Calculated properties

Compound	Theory	Remark	Result
P-421m BaSe3(100) on P-6m2 InSe(0001)	r²SCAN+rVV10	-	work of separation 0.275 J/m²; shortest distance across 3.21 Å; interface dipole 0.136 eV
Si0.7Sc0.3O1.13N0.48/GaN interface	r2SCAN	a learned potential made the glass	insulator density 2.82 g/cm³; insulator's optical permittivity 3.20